Computed values

- monoclinic Li<sub>2</sub>CdTe<sub>2</sub> (P2<sub>1</sub>/m), 1 GPa: r2SCAN distance from Te to its farthest first-shell neighbor 3.389 Å, dilatation ΔV/V -5.298 %
- orthorhombic Sc<sub>2</sub>S<sub>3</sub> (Fddd), uniaxially strained by +0.8% along [001]: HSE06 calculated band gap E<sub>g</sub> 1.99 eV; vs measured: unstrained Sc2S3 (Fddd): band gap = 2.8 eV
- orthorhombic Hf<sub>2</sub>TaTiO<sub>8</sub> (C222): LDA calculated band gap E<sub>g</sub> 0.00 eV
- orthorhombic MgZn<sub>5</sub>O<sub>6</sub> (C222), (010) in-plane biaxial strain of +1.6%: PBEsol hole effective mass (harmonic mean over directions) 0.519 m_0, elastic strain energy 1.674 meV atom⁻¹, mean in-plane normal stress in the tension-positive convention 1.443 GPa
- orthorhombic BaMgF<sub>4</sub> (Cmcm), uniaxially strained by +1% along [010]: HSE06 length of lattice vector a 4.162 Å, b-axis lattice constant 14.67 Å, unit cell dimension c 5.745 Å, density 4.499 g/cm³, mean NN distance 2.082 Å, shortest Ba–neighbor distance in the first coordination shell 2.620 Å; vs measured: unstrained BaMgF4 (Cmc21): density = 4.5 g/cm³
- trigonal Ce<sub>2</sub>GeCl<sub>2</sub> (P-3m1): r²SCAN+D3(BJ) magnetic moment per atom 0.39 Bohr magnetons per atom
- orthorhombic Pt<sub>3</sub>Au<sub>7</sub> (Amm2): EAM (force field) frequency of the lowest Γ-point optical mode (negative values denote imaginary frequencies) 44.24 cm^-1
- hexagonal AgAl<sub>3</sub> (P6<sub>3</sub>/mmc): LDA volume per atom 17.4 Å³ per atom
- rhombohedral TaNbCN (R-3m), uniaxially strained by +3.6% along [0001]: r2SCAN average transverse strain -0.917 %
- triclinic Y<sub>2</sub>Au<sub>2</sub>ZnHg<sub>2</sub> (P1): PBEsol length of lattice vector a 4.541 Å, b-axis lattice constant 5.434 Å, unit cell dimension c 6.823 Å, density 11.76 g/cm³, mean NN distance 2.735 Å
- Y3Ge7 (Cmmm): PET-MAD-S 1.6 (machine-learned potential) volume per atom 20.7 Å³ per atom
- Xe (Fm-3m), at 4.5 GPa: rVV10 calculated minimum direct energy gap 6.170 eV; vs measured: Xe (solid, Fm-3m) at ambient pressure: band gap = 9.3 eV (55 K)
- triclinic C<sub>6</sub>H<sub>4</sub>BrPO<sub>2</sub> (P1), 2 GPa: r²SCAN+D3(BJ) hole effective mass (harmonic mean over directions) 1.992 m_0
- Fe3Pt2 (P63/mmc): vdW-DF-C09 DOS within ~0.2 eV of E<sub>F</sub> 0.973 states/eV per atom, spin polarisation in the vicinity of the Fermi level -82.88 %, maximum local spin moment 3.171 μB
- tetragonal Li<sub>5</sub>PTe (P4/mmm): r2SCAN hole effective mass (harmonic mean over directions) 0.516 m_0, isotropic shear modulus μ (Hill approximation) 29.76 GPa, isotropic Young's modulus in the Voigt–Reuss–Hill (VRH) scheme 69.39 GPa, elastic constant C<sub>11</sub> 87.79 GPa, elastic constant C<sub>12</sub> -6.52 GPa
- cubic TiFe<sub>4</sub>Zn (F-43m), (110) in-plane biaxial strain of +1.6%: PET-OMat-S (machine-learned potential) elastic strain energy 5.745 meV atom⁻¹, mean in-plane normal stress in the tension-positive convention 4.511 GPa
- NiAs-type BeSe, 4 GPa: HLE16 electron effective mass 0.40 m_0
- β-Y<sub>2</sub>NCl<sub>3</sub>, uniaxially strained by +1.2% along [010]: r2SCAN hole effective mass (harmonic mean over directions) 2.633 m_0, elastic strain energy 0.832 meV atom⁻¹, uniaxial stress (tension positive) 1.038 GPa
- tetragonal VFe (P4/mmm): v2-sregTM (remark: doubtful) DOS within ~0.2 eV of E<sub>F</sub> 1.046 states/eV per atom, average band velocity magnitude at E<sub>F</sub> 3.195 10⁵ m/s, spin polarisation in the vicinity of the Fermi level 56.11 %, maximum local spin moment 1.650 μB; vs measured: VFe (CsCl type, ordered, Pm-3m): ordered moment = 1.14 μB (for Fe, approximate, derived from sublattice moments of 80% ordered sample)
- Mg2ZnCdO4 (P1), P1 order: r2SCAN median of the energy distribution of optical transitions 9.337 eV, energy relative to the ordered C2/m structure 1.962 meV atom⁻¹
- orthorhombic Ge<sub>2</sub>N<sub>2</sub>O (Cmc2<sub>1</sub>), uniaxially strained by +2% along [010]: PBE0@PBE calculated band gap E<sub>g</sub> 5.01 eV
- MnAl2SnO6 (R3): vdW-DF-cx calculated band gap E<sub>g</sub> 0.74 eV
- tetragonal TiNbSb (P4/nmm): PET-OMat-S (machine-learned potential) volume per atom 18.9 Å³ per atom
- monoclinic TaHfC<sub>2</sub> (C2/m), in the unit cell of TaNbC<sub>2</sub>: PBEsol DOS within ~0.4 eV of E<sub>F</sub> 0.263 states/eV per atom